DFT results

hydroxylated α-Al2O3(0001), with 15.3 bridging OH per nm², reaction O-H* + Sb(NMe2)3 → O-Sb(NMe2)2* + HNMe2 (first ligand exchange), 1.37 nm² cell by HSE06-D3(BJ)//r2SCAN+rVV10 (remark: not checked against measurements) -> adsorption energy before reaction (negative if bound) -1.00 eV, reaction energy (from the separated reactants to the separated products) -1.15 eV, reaction energy (from the separated reactants to the separated products, at the best site found) -1.31 eV, reaction energy (from the separated reactants to the adsorbed products, before desorption) -0.70 eV
H-covered Ge(110), reaction Si(SiH3)4(g) + H* → Si(SiH3)3* + SiH4(g) (exchange with a surface group; the two bonds swap partners) at a surface Ge atom, 1.36 nm² cell by r2SCAN+rVV10 (remark: not checked against measurements) -> adsorption energy before reaction (negative if bound) -0.34 eV, reaction energy (from the separated reactants to the separated products) -0.42 eV
otherwise H-covered Si(110), reaction AsH2C(CH3)3(g) → AsHC(CH3)3* + H* (dissociative adsorption) at two top atoms that face each other across a trough (bare Si and bare Si), 1.25 nm² cell by rev-vdW-DF2//r2SCAN+rVV10 (remark: not checked against measurements; that state lies past the path's highest saddle) -> adsorption energy before reaction (negative if bound) -1.17 eV
hydrogen-covered GaN(0001), reaction SiH2Cl2(g) + H* → SiH2Cl* + HCl(g) (exchange with a surface group; the molecule's Cl atom bonds to the surface group's H atom, and the rest of the molecule stays on the surface) at a surface Ga atom, H on three top atoms in four, 1.05 nm² cell by HSE06-D3(BJ)//r2SCAN+rVV10 (remark: not checked against measurements) -> adsorption energy before reaction (negative if bound) -0.84 eV, reaction energy (from the separated reactants to the separated products) 0.50 eV, reaction energy (from the separated reactants to the adsorbed products, before desorption) -0.40 eV, desorption energy of the gaseous product 0.90 eV
SiO$_2$(101) (α-cristobalite, 4.9 single silanols/nm²), reaction O-SiHCl2* + H2O2 → O-SiCl2(OH)* + H2O (oxidant's insertion; following O-H* + SiHCl3 → O-SiHCl2* + HCl; the grafted Si is bonded to one O of the surface), 1.63 nm² cell by HSE06-D3(BJ)//r2SCAN+rVV10 with a ωB97M-V cluster correction (remark: not checked against measurements) -> adsorption energy before reaction (negative if bound) -0.69 eV, reaction energy (from the separated reactants to the separated products) -4.98 eV, reaction energy (from the separated reactants to the adsorbed products, before desorption) -5.11 eV, desorption energy of the gaseous product 0.13 eV
H-terminated diamond(111) with a single H on every uppermost C atom, etch step (*C)3CH + HF(g) → (*C)2CHF + *CH (HF breaking the C-C back bond), 0.88 nm² cell by RPBE//r2SCAN+rVV10 (remark: not checked against measurements) -> adsorption energy before reaction (negative if bound) 0.03 eV, reaction energy (from the separated reactants to the product) 5.56 eV
6-coordinate surface site on α-AlF$_3$(01$\bar{1}$2), ligand transfer F* + SiHCl(CH3)2 → H* + SiFCl(CH3)2, which hands H to a top Al atom (originally bonded to 6 F), 1.92 nm² cell by rev-vdW-DF2//r2SCAN+rVV10 (remark: not checked against measurements) -> adsorption energy before reaction (negative if bound) -0.93 eV, reaction energy (from the separated reactants to the separated products) 0.44 eV, reaction energy (from the separated reactants to the adsorbed products, before desorption) -0.80 eV, desorption energy of the gaseous product 1.24 eV
clean InP(110) surface, reaction Zn(CH3)2(g) → ZnCH3* + CH3* (dissociative adsorption; ZnCH3 goes to the P atom and CH3 to the In atom) at two top atoms that face each other across a trough (bare In and bare P), 1.47 nm² cell by r2SCAN+rVV10 (remark: not checked against measurements) -> adsorption energy before reaction (negative if bound) -0.99 eV, reaction energy (from the separated reactants to the product) -0.91 eV
In-adatom-stabilized clean InN(0001)-(2×2) surface, reaction PH3(g) → PH2* + H* (dissociative adsorption; PH2 goes to the In rest atom and H to the In adatom) at an adatom and the nearest rest atom (bare In and bare In), 1.30 nm² cell by HSE06-D3(BJ)//r2SCAN+rVV10 (remark: not checked against measurements; its electronic state is in doubt; the surface has already gained unpaired spins) -> adsorption energy before reaction (negative if bound) -1.17 eV
hydroxylated rutile SnO$_2$(110) with 4.7 on-top OH and 4.7 bridging OH per square nanometre, reaction O-SnMe3* + H2O → O-SnMe2(OH)* + CH4 (co-reactant's ligand exchange; following O-H* + SnMe4 → O-SnMe3* + CH4; the grafted Sn is bonded to one O of the surface), 1.29 nm² cell by HSE06-D3(BJ)//r2SCAN+rVV10 (remark: not checked against measurements; sensitive to the slab's thickness) -> adsorption energy before reaction (negative if bound) -0.71 eV
clean In$_{0.5}$Ga$_{0.5}$As(110) surface, etch step *AsH + HF(g) → F (on 1 Ga) + *AsH-H (HF splitting its H-F bond; once the site has reacted with 1 HF), 1.46 nm² cell by RPBE//r2SCAN+rVV10 (remark: not checked against measurements; the alloy is an ordered stand-in) -> adsorption energy before reaction (negative if bound) -0.59 eV, reaction energy (from the separated reactants to the product) 0.46 eV
Si$_{0.5}$Ge$_{0.5}$(100)-(2×1) with one Cl per dimer atom, etch step (*Ge)(*GeCl)(*Si)SiCl + H(g) → Si-H-Ge, with the radical bridging the two atoms whose bond has parted (H• breaking the Si-Ge back bond, from the Si side), 1.22 nm² cell by r2SCAN+rVV10 (remark: not checked against measurements; one random arrangement of the alloy) -> adsorption energy before reaction (negative if bound) -0.07 eV
W(110), with half a layer of O in threefold hollows (2×1), reaction AlMe3 → AlMe2* + Me* (dissociative adsorption), 1.13 nm² cell by RPBE//r2SCAN+rVV10 (remark: not checked against measurements; a more strongly bound state lies off this path) -> adsorption energy before reaction (negative if bound) 0.18 eV
InF3(01-12), ligand transfer F* + AlCl(CH3)2 → Cl* + AlF(CH3)2, which hands Cl to a top In atom (originally bonded to 6 F; already with 1 Cl in place of as many F), 1.17 nm² cell by r2SCAN+rVV10 (remark: not checked against measurements) -> adsorption energy before reaction (negative if bound) -2.17 eV
Ge(001)-(2×1)-Cl surface, reaction Si2H6(g) + Cl* → SiH3* + SiH3Cl(g) (exchange with a surface group; the two bonds swap partners) at a surface Sn atom next to Ge, 2.56 nm² cell by RPBE//r2SCAN+rVV10 (remark: not checked against measurements) -> adsorption energy before reaction (negative if bound) 0.60 eV, reaction energy (from the separated reactants to the separated products) -0.52 eV, reaction energy (from the separated reactants to the adsorbed products, before desorption) 0.40 eV, desorption energy of the gaseous product -0.92 eV
amorphous InGaZnO$_4$ with a surface OH density of 6.9 nm⁻², reaction O-SiH(NMe2)2* + H2O → O-SiH(NMe2)(OH)* + HNMe2 (co-reactant's ligand exchange; following O-H* + SiH(NMe2)3 → O-SiH(NMe2)2* + HNMe2; the grafted Si is bonded to one O of the surface), 1.16 nm² cell by r2SCAN+rVV10 (remark: not checked against measurements; one patch of a glass that a learned potential made) -> adsorption energy before reaction (negative if bound) -0.80 eV, reaction energy (from the separated reactants to the separated products) -0.38 eV, reaction energy (from the separated reactants to the separated products, at the best site found) -0.43 eV, reaction energy (from the separated reactants to the adsorbed products, before desorption) -1.50 eV, desorption energy of the gaseous product 1.12 eV
clean AlN(0001)-2×2 with Al adatoms, reaction B(C2H5)3(g) → B(C2H5)2* + C2H5* (dissociative adsorption; B(C2H5)2 goes to the Al adatom and C2H5 to the Al rest atom) at an adatom and the nearest rest atom (bare Al and bare Al), 1.00 nm² cell by rev-vdW-DF2//r2SCAN+rVV10 (remark: not checked against measurements) -> adsorption energy before reaction (negative if bound) -1.29 eV, reaction energy (from the separated reactants to the product) -1.01 eV
(10$\bar{1}$4) NiCl$_2$, ligand transfer Cl* + CH3COOH → CH3COO* + HCl, which hands CH3COO to a top Ni atom (originally bonded to 5 Cl), 1.44 nm² cell by ωB97M-V//r2SCAN+rVV10 (remark: not checked against measurements) -> adsorption energy before reaction (negative if bound) -1.02 eV, reaction energy (from the separated reactants to the separated products) 0.22 eV, reaction energy (from the separated reactants to the adsorbed products, before desorption) 0.06 eV, desorption energy of the gaseous product 0.17 eV
ScF$_3$(100) slab at its fivefold-coordinated site, ligand transfer F* + HCOOH → HCOO* + HF, which hands HCOO to a top Sc atom (originally bonded to 5 F), 1.62 nm² cell by RPBE//r2SCAN+rVV10 (remark: not checked against measurements) -> adsorption energy before reaction (negative if bound) -0.99 eV, reaction energy (from the separated reactants to the adsorbed products, before desorption) -0.40 eV, reaction energy (from the separated reactants to the separated products, in the surface's lowest form found) -0.22 eV
bare monoclinic-phase HfO$_2$($\bar{1}$11), reaction H2O → OH* + H* (dissociative adsorption), 1.31 nm² cell by r2SCAN+rVV10 (remark: not checked against measurements) -> adsorption energy before reaction (negative if bound) -1.49 eV, reaction energy (from the separated reactants to the product) -1.44 eV, reaction energy (from the separated reactants to the product, at the best site found) -1.73 eV
amorphous HfF$_4$, ligand transfer F* + SiCl(CH3)3 → Cl* + SiF(CH3)3, which hands Cl to a top Hf atom (originally bonded to 6 F), 1.39 nm² cell by RPBE//r2SCAN+rVV10 (remark: not checked against measurements; one site of one small amorphous model) -> adsorption energy before reaction (negative if bound) 0.07 eV, reaction energy (from the separated reactants to the separated products) -0.01 eV, reaction energy (from the separated reactants to the adsorbed products, before desorption) 0.13 eV, desorption energy of the gaseous product -0.14 eV
amorphous Si$_2$N$_2$O with NH$_2$, OH and NH surface densities of 1.7, 3.4 and 3.4 nm⁻², respectively, etch step (*N)(*O)2Si(OH) + H2O(g) → (*N)(*O)Si(OH)2 + *OH (H2O breaking the Si-O back bond), at the Si that starts bonded to O at 1.62, O at 1.63, O at 1.63 and N at 1.71 Å, whose 1.63 Å bond breaks, 1.18 nm² cell by r2SCAN+rVV10 (remark: not checked against measurements; one patch of a glass that a learned potential made; one site of one small amorphous model; the surface is metastable, as it has a lower form) -> adsorption energy before reaction (negative if bound) -1.01 eV, reaction energy (from the separated reactants to the product, at the best site found) -0.34 eV
bare Rh(111) facet, reaction RuCp2 → Ru(C5H5)* + C5H5* (dissociative adsorption), 0.99 nm² cell by r2SCAN+rVV10 (remark: not checked against measurements; r2SCAN+rVV10's magnetism here may be an artefact) -> adsorption energy before reaction (negative if bound) -1.25 eV
hydroxylated wurtzite ZnO(0001), with 5.6 bridging OH per nm², reaction O-Ga(NMe2)2* + H2O → O-Ga(NMe2)(OH)* + HNMe2 (co-reactant's ligand exchange; following O-H* + Ga(NMe2)3 → O-Ga(NMe2)2* + HNMe2; the grafted Ga is bonded to one O and one OH of the surface), 1.08 nm² cell by rev-vdW-DF2//r2SCAN+rVV10 (remark: not checked against measurements; the polar slab has an unscreened field) -> adsorption energy before reaction (negative if bound) -1.20 eV, reaction energy (from the separated reactants to the separated products) -0.38 eV, reaction energy (from the separated reactants to the adsorbed products, before desorption) -0.54 eV, desorption energy of the gaseous product 0.16 eV